Calculated properties

GaN, Sc<sub>Ga</sub>–V<sub>Ga</sub>, q = 0, S = 3/2, approximate Cs symmetry; r²SCAN on HSE06 geometries; net spin on all the Ga atoms: -0.05 electrons; net spin on all the N atoms: 3.05 electrons; net spin on all the Sc atoms: 0.00 electrons
GaP, Pd<sub>Ga</sub>, charge state 0, total spin 3/2, approximate point group Td (-43m); DD-PBE0 on HSE06 geometries (remark: the ground state is unsure); net spin on all the Ga atoms: 0.35 electrons; net spin on all the P atoms: 1.79 electrons; net spin on all the Pd atoms: 0.86 electrons